Q: What does harmonic transition-state theory on r2SCAN+rVV10//rev-vdW-DF2 give for dissociation of adsorbed CH$_{2}$N into CH$_{2}$* and N* on Al-terminated NiAl(100) (remark: the same calculation in rev-vdW-DF2 missed its lab check on barriers)?
A: The log10 of the forward rate coefficient in s⁻¹ at 200 °C is -0.2, the log10 of the forward rate coefficient in s⁻¹ at 300 °C is 2.2, the log10 of the forward rate coefficient in s⁻¹ at 400 °C is 3.9 and the common logarithm of the rate constant of the back reaction in s⁻¹ per site, at 300 °C and unit coverages is -9.0.